Computed values

Ti2MnFe (space group P4/mmm, no. 123); DFT-PBEsol (remark: without LO-TO splitting); highest phonon wavenumber at q = 0 (without LO–TO splitting) 358 cm-1
VMo2CrN4 (space group P-6m2); DFT-PBEsol (remark: without LO-TO splitting); highest phonon wavenumber at q = 0 (without LO–TO splitting) 677 cm-1
MgPb2Sn2Se5 (space group Imm2, no. 44); DFT-PBEsol (remark: without LO-TO splitting); highest phonon wavenumber at q = 0 (without LO–TO splitting) 211 cm-1
ordered Ta0.125Nb0.875 (space group I4/mmm, no. 139); DFT-PBEsol (remark: without LO-TO splitting); highest phonon wavenumber at q = 0 (without LO–TO splitting) 217 cm-1
HgGa4P4Se (space group R3m); DFT-PBEsol (remark: without LO-TO splitting); highest phonon wavenumber at q = 0 (without LO–TO splitting) 369 cm-1
La2Pt2Au (space group P4/mbm, no. 127); PET-OMAD-S (machine-learned potential) (remark: without LO-TO splitting); highest phonon wavenumber at q = 0 (without LO–TO splitting) 157 cm-1
CsLaTe2 (space group R3m); DFT-PBEsol (remark: without LO-TO splitting); highest phonon wavenumber at q = 0 (without LO–TO splitting) 141 cm-1
In3BiTe (space group P21/m, no. 11); DFT-PBEsol (remark: without LO-TO splitting); highest phonon wavenumber at q = 0 (without LO–TO splitting) 128 cm-1
AuInSb (space group F-43m, no. 216); DFT-PBEsol (remark: without LO-TO splitting); highest phonon wavenumber at q = 0 (without LO–TO splitting) 106 cm-1
Ti3Ni5 (space group P4/mmm, no. 123); SevenNet-l3i5 (machine-learned potential) (remark: without LO-TO splitting); highest phonon wavenumber at q = 0 (without LO–TO splitting) 291 cm-1
CdZn4Se4Te (space group R3m); DFT-PBEsol (remark: without LO-TO splitting); highest phonon wavenumber at q = 0 (without LO–TO splitting) 229 cm-1
K2Pd3Te4 (space group Fmmm, no. 69); MACE-MPA-0 (machine-learned potential) (remark: without LO-TO splitting); highest phonon wavenumber at q = 0 (without LO–TO splitting) 181 cm-1